Simulation summary

## BeCdSSe (Cc, #9)
r2SCAN+rVV10 results
density ρ: 4.75 g/cm^3
E_compound − E_competing phases: 88 meV per atom
atomisation energy per atom: 3.64 eV per atom

## FeLiO4V (P4322, #95)
r2SCAN+U results
density ρ: 4.19 g/cm^3
E_compound − E_competing phases: 43 meV per atom

## BLaO3 (C2/c, #15)
DFT-r2SCAN results
density ρ: 5.21 g/cm^3
E_compound − E_competing phases: 27 meV per atom
atomisation energy per atom: 7.05 eV per atom
measured: BLaO3 (high-temperature monoclinic, P21/m): density 5.06 g/cm³ (directly measured density)

## Al10Cu3GaO18 (C2/m, #12)
DFT-r2SCAN results
density ρ: 4.34 g/cm^3
E_compound − E_competing phases: 52 meV per atom
atomisation energy per atom: 5.95 eV per atom

## Ga4MnNi2 (R-3m, #166)
DFT-r2SCAN results
density ρ: 7.83 g/cm^3
E_compound − E_competing phases: 28 meV per atom
atomisation energy per atom: 3.76 eV per atom
Fermi-level density of states: 0.41 per eV per atom

## SrLa2SnF4 (R-3m)
DFT-r2SCAN results
density ρ: 5.45 g/cm^3
E_compound − E_competing phases: 131 meV per atom
atomisation energy per atom: 5.29 eV per atom

## Fe3TiN4 (R-3m)
OFR2 results
density ρ: 6.65 g/cm^3
Fermi-level density of states: 0.40 per eV per atom

## As3BaKMn3 (P4/nmm, #129)
r2SCAN+rVV10 results
density ρ: 5.03 g/cm^3
E_compound − E_competing phases: 6 meV per atom
atomisation energy per atom: 3.71 eV per atom